Computed values

| Crystal | Symmetry | Case | Theory | Remark | Result | experiment |
|---|---|---|---|---|---|---|
| HfPtS4 | P2/m | - | r2SCAN+rVV10 | - | hole mass (harmonic mean over directions) 0.601 m_e | - |
| MgZnSi2N4 | P21 | +0.8% [100] uniaxial strain | DFT (PBEsol) | doubtful | hole mass (harmonic mean over directions) 1.276 m_e | - |
| PbZnS2 | R3m | - | DFT-LDA | - | hole mass (harmonic mean over directions) 0.559 m_e | - |
| lanthanum niobate | I41/a | biaxial ε_∥ = -1%, (001) plane | DFT (PBE) | doubtful | hole mass (harmonic mean over directions) 2.117 m_e | - |
| ordered MoS0.5Te1.5 | P3m1 | biaxial ε_∥ = -2%, (0001) plane | rev-vdW-DF2 | doubtful | hole mass (harmonic mean over directions) 0.698 m_e; energy relative to the unstrained cell 11.13 meV/atom | - |
| ScBN2 | Pmm2 | - | rev-vdW-DF2 | - | hole mass (harmonic mean over directions) 1.262 m_e | - |
| AlBN2 | P-4m2 | - | r2SCAN meta-GGA | doubtful | hole mass (harmonic mean over directions) 0.720 m_e | - |
| gray selenium (Se) | - | under uniaxial strain of -2.25% in the [11-20] direction, other dimensions fixed | r2SCAN+rVV10 | doubtful | hole mass (harmonic mean over directions) 0.339 m_e | unstrained Se (trigonal, P3121): hole mass 1.4 m_e (density-of-states) |
| vanadium oxytrifluoride | P21/c | - | PBE+D3(BJ) | - | hole mass (harmonic mean over directions) 6.512 m_e | - |
| anatase titanium dioxide | - | biaxial ε_∥ = +3%, (100) plane | DFT (PBEsol) | doubtful | hole mass (harmonic mean over directions) 1.478 m_e | unstrained TiO2 (anatase, I41/amd): hole mass 0.8 m_e |
| ordered PtS1.5Se0.5 | P3m1 | cell parameters taken from Sn2S3Se | r2SCAN+rVV10 | - | hole mass (harmonic mean over directions) 1.771 m_e | - |
| Pb2SnHfO6 | P4/mmm | cell parameters taken from Pb2SnTiO6 | DFT (PBEsol) | - | hole mass (harmonic mean over directions) 0.451 m_e | - |
| Pb2P2S7 | C2 | -0.5% [001] uniaxial strain | DFT (PBEsol) | - | hole mass (harmonic mean over directions) 1.062 m_e; energy relative to the unstrained cell 0.029 meV/atom; uniaxial stress, positive in tension -0.097 GPa | - |
| HPbOCl | Pnma | - | rev-vdW-DF2 | doubtful | hole mass (harmonic mean over directions) 1.562 m_e | - |
| CaSnTi2O6 | Amm2 | - | DFT (PBE) | - | hole mass (harmonic mean over directions) 1.128 m_e | - |
| Ta3VO10 | Pm | biaxial ε_∥ = +1%, (001) plane | DFT (PBE) | doubtful | hole mass (harmonic mean over directions) 3.023 m_e | - |